r²SCAN+D3(BJ)-ATM predicts that ordered ScOI₀.₇₅Br₀.₂₅ [Cm, #8] has an atomic volume of 21.8 Å³/atom.
PET-OMAD-S (machine-learned potential) gives Rb₃BiSe₄ [I4̄3m, #217] an atomic volume of 35.1 Å³/atom.